DFT results

1. monoclinic InZnAgTe3 (space group Cm): the study of doping limits (r²SCAN, against HSE06's band edges) depth of the n-type pinning level below the bottom of the conduction band 0.169 eV, p-type doping limit above the VBM -0.07 eV
2. BaCu2Te2 (space group Pnma): the study of doping limits (r²SCAN, against HSE06's band edges) depth of the n-type pinning level below the bottom of the conduction band 1.09 eV, p-type doping limit above the VBM -0.56 eV